First-principles data

Ca1 Np1 O6 Ti1 in P-31c, trigonal by r²SCAN -> distance to the convex hull 34 meV/atom, cohesive energy per atom 6.37 eV/atom, calculated density 5.72 g cm⁻³, E_form (SOC) -3.277 eV/atom